{"compound": "I2* → 2 I* on the Si-terminated (10-12) surface of NbSi2", "method": "rev-vdW-DF2", "remark": "this method missed its lab check; the saddle is mainly another motion than the bond's breaking", "activation energy from the adsorbed reactant [eV]": 0.03, "transition-state energy referenced to the vapor-phase reactant [eV]": -0.71}
{"compound": "a-InGaZnO4 (low density, 5.53 g/cc)", "system": "O atom (bonded to 1 In and 2 Ga; 3.13 Å from the defect) at an O vacancy (charge 0; the missing O was bonded to 3 In and 1 Ga; nearest metals In at 1.5 Å, Ga at 1.8 Å, In at 2.6 Å, In at 2.7 Å and Ga at 3.2 Å)", "method": "r2SCAN", "remark": "such values missed their lab check; a learned potential made the glass; includes a lasting rearrangement of the glass", "¹⁷O quadrupole coupling C_Q (eQV_zz/h) [MHz]": 4.24, "EFG asymmetry parameter η": 0.33}
{"compound": "Al at the Σ3 (112)[1-10] symmetric tilt grain boundary in fcc Ir", "system": "one solute atom per 0.72 nm²", "method": "r2SCAN", "remark": "not checked against measurements", "solute energy at the fracture surface, left in place after cleavage, relative to substitutional solution in bulk Ir (negative = segregates) [eV]": -0.50}
{"compound": "bulk ruthenium", "space_group": "P63/mmc", "system": "etch reaction Ru(s) + 2 HCl(g) + 2 CO(g) → RuCl2(CO)2(g) + H2(g)", "method": "RPBE//r²SCAN+rVV10", "remark": "only r2SCAN+rVV10 has a lab check's verdict", "overall reaction energy, normalized per atom removed [eV]": -0.87}
{"compound": "clean RuAl(110) surface", "system": "surface Ru atom (bonded to H, 6 Al and 4 Ru, and to P of the adsorbate; 0.1 Å above the adsorbate-free surface's top heavy atom; one of 2 alike) beside reacted PH3 (split into HP (on Ru) and 2 × H (on Ru)), coverage = 1.00/nm2", "method": "r²SCAN+rVV10", "remark": "other products may be lower", "bonded Ru–H distance [Å]": 1.77, "minimum Ru–Al bond length [Å]": 2.59, "longest Ru–Al bond length [Å]": 2.70, "shortest Ru–Ru bond length [Å]": 2.99, "length of the longest ruthenium–ruthenium bond [Å]": 3.07, "length of the Ru-P bond to the adsorbed species [Å]": 2.20}
{"compound": "amorphous Si44N62H26 (a model of SiN:H at 20 at.% H concentration)", "system": "reaction Si-H + H2 → Si-H + H2 of one molecule with one Si-H bond, scissile bond 1.49 Å, one site picked for a low-lying TS, Si reaction center bound to 1 H and 3 N, departing H bound to 1 Si", "method": "r²SCAN+rVV10", "remark": "barely checked against measurements; the glass is a bond-switching model; other bonds change too; probably about 0.2 eV too low, to judge by coupled cluster on molecules", "energy of the activated complex relative to the free gas and the bare glass [eV]": 2.07, "transition-state energy above the molecule's lowest state beside the bond [eV]": 2.12}
{"compound": "perovskite-phase SrTiO3 with Mg occupying 1 of the Sr sites in 8 formula units", "system": "stress-free, space group Amm2, pseudocubic axes a ≤ b ≤ c, single domain at 0 K and fixed strain", "method": "r²SCAN+rVV10 with PBEsol's Born charges and ε∞", "remark": "this method missed its lab check; the cell is polar, so this may be a frozen ferroelectric's response; omits the quantum motion that keeps real SrTiO3 non-polar", "orientationally averaged static dielectric constant": 83.7, "static dielectric constant along a": 156, "εb(0)": 47.4, "static relative permittivity along the c axis": 47.4}
{"compound": "NH adlayer on the Si-terminated ZrSi2(021) surface (c < a < b)", "system": "in-plane cell area 0.92 nm²", "method": "rev-vdW-DF2", "remark": "not checked against measurements", "adsorbate formation energy averaged over the layer, 1.1 nm⁻², with chemical potentials set by NH3(g) and H2(g) [eV]": -1.02, "adsorbate formation energy averaged over the layer, 4.4 nm⁻², with chemical potentials set by NH3(g) and H2(g) [eV]": -0.80, "adsorbate formation energy averaged over the layer, 6.6 nm⁻², with chemical potentials set by NH3(g) and H2(g) [eV]": -0.71}